DFT results

Mn7Pd in Im-3m | HSEsol | magnetic moment per atom: 3.8 μB/atom
monoclinic AuMnO$_2$ in C2/m, in the AgMnO$_2$ lattice | PBEsol+SOC | magnetic moment per atom: 1.0 μB/atom